DFT results

- SrMg11Rh (C2/m, monoclinic): r²SCAN formation energy from the elements -0.12 eV per atom
- CoPd12Au3 (P4/mmm, tetragonal): r²SCAN formation energy from the elements -0.04 eV per atom
- BaPdAuSn2 (P4/nmm): r²SCAN formation energy from the elements -0.70 eV per atom
- K2PuSe3 (C2/m): r2SCAN+rVV10 formation energy from the elements -1.61 eV per atom
- Sr3Mg4Ga4 (Immm, orthorhombic): r²SCAN formation energy from the elements -0.35 eV per atom
- Ba2Ce3Se8 (C2/m, monoclinic): r2SCAN+rVV10 formation energy from the elements -1.95 eV per atom
- K3TlY2O6 (C2/m, monoclinic): r²SCAN formation energy from the elements -2.38 eV per atom
- TlAlS2 (C2/c, monoclinic): r2SCAN+rVV10 formation energy from the elements -1.04 eV per atom
- K6InS4Cl (P63mc, hexagonal): r2SCAN+rVV10 formation energy from the elements -1.49 eV per atom
- PdPt3Ge4 (Pm, monoclinic): r²SCAN formation energy from the elements -0.47 eV per atom
- Mg9InSn2 (P4/mmm, tetragonal): r²SCAN formation energy from the elements -0.13 eV per atom
- Zr2Pt2Ga (C2/c, monoclinic): r²SCAN formation energy from the elements -1.02 eV per atom
- ZrTaMo (Imma): r²SCAN formation energy from the elements -0.10 eV per atom
- MgBr6 (P-1): r2SCAN+rVV10 formation energy from the elements -0.68 eV per atom
- FePt2Be (P4/mmm, tetragonal): r²SCAN formation energy from the elements -0.57 eV per atom
- Cr2NiPt5 (Pbam, orthorhombic): r²SCAN formation energy from the elements -0.32 eV per atom
- MgNiF5 (C2/c, monoclinic): r2SCAN+U formation energy from the elements -2.66 eV per atom
- Ni2CoPdTe6 (R3): r²SCAN formation energy from the elements -0.17 eV per atom
- Ca3Mn2N4 (Pnna, orthorhombic): r²SCAN formation energy from the elements -0.94 eV per atom
- MgMn3Pd6 (P-1, triclinic): r²SCAN formation energy from the elements -0.52 eV per atom
- SrPt2InSi (P4/nmm, tetragonal): r²SCAN formation energy from the elements -0.94 eV per atom
- RbHgInI4 (C2/m): r2SCAN+rVV10 formation energy from the elements -0.81 eV per atom
- Ba2NpNbO6 (C2/m): r²SCAN formation energy from the elements -3.24 eV per atom
- Ni3Sb (Pm-3m, cubic): r²SCAN formation energy from the elements -0.09 eV per atom [measured: Ni3Sb (δ, Pmmn): formation enthalpy -75.3 kJ/mol]